Calculated properties

PBE0-D3(BJ)//ωB97X-D3(BJ) run on dissociative electron attachment to gas-phase AlBrI yielding Br⁻ and AlI (remark: not checked against measurements) finished: thermochemical threshold energy at 0 K = -0.70 eV
PBE0-D3(BJ)//ωB97X-D3(BJ) run on gas-phase dissociative electron attachment e⁻ + SiEt(OMe) → SiEt⁻ + OCH3 (remark: not checked against measurements) finished: thermochemical threshold energy at 0 K = 3.48 eV
r2SCAN-D4//ωB97X-D3(BJ) run on gas-phase EI fragmentation pathway RhO(OH)2 + e⁻ → Rh(OH)2 + O⁺ + 2e⁻ (remark: not checked against measurements) finished: thermochemical threshold energy at 0 K = 18.24 eV
r2SCAN-D4//ωB97X-D3(BJ) run on gas-phase electron-impact dissociative ionization e + WCl5(C2H4) → WCl4(C2H4)⁺ + Cl + 2e (remark: not checked against measurements) finished: thermochemical threshold energy at 0 K = 10.54 eV
B2GP-PLYP-D3(BJ)//ωB97X-D3(BJ) run on gas-phase dissociative electron attachment e⁻ + SnH3(SMe) → SnH3 + SMe⁻ (remark: not checked against measurements) finished: thermochemical threshold energy at 0 K = 1.18 eV
PBE0-D3(BJ)//ωB97X-D3(BJ) run on gas-phase DEA reaction IrHF + e⁻ → IrF⁻ + H (remark: not checked against measurements; a ground state's spin is unsure) finished: thermochemical threshold energy at 0 K = 1.13 eV
r2SCAN-D4//ωB97X-D3(BJ) run on gas-phase ion-pair formation e⁻ + HfCl3(NEt2) → HfCl3⁻ + NEt2⁺ (rearranged) + e⁻ (remark: not checked against measurements) finished: thermochemical threshold energy at 0 K = 8.18 eV
r2SCAN-D4//ωB97X-D3(BJ) run on the gas-phase dissociative electron attachment e⁻ + RhCp(C2H4) → Rh(C2H4) + Cp⁻ (remark: not checked against measurements) finished: thermochemical threshold energy at 0 K = 1.58 eV
B2GP-PLYP-D3(BJ)//ωB97X-D3(BJ) run on gas-phase EI fragmentation pathway SiOF + e⁻ → SiO + F⁺ + 2e⁻ (remark: not checked against measurements) finished: thermochemical threshold energy at 0 K = 20.95 eV
PBE0-D3(BJ)//ωB97X-D3(BJ) run on gas-phase dissociative ionization e⁻ + AlMe3(NMe3) → AlMe2(NMe3) + CH3⁺ + 2 e⁻ (remark: not checked against measurements) finished: thermochemical threshold energy at 0 K = 13.51 eV
B2GP-PLYP-D3(BJ)//ωB97X-D3(BJ) run on dissociative electron attachment to gas-phase GaH(OH)2 yielding H⁻ and Ga(OH)2 (remark: not checked against measurements) finished: thermochemical threshold energy at 0 K = 2.81 eV
CCSD(T)//ωB97X-D3(BJ) run on gas-phase EI fragmentation pathway PH2(OH) + e⁻ → PH(OH) + H⁺ + 2e⁻ (remark: not checked against measurements) finished: thermochemical threshold energy at 0 K = 16.85 eV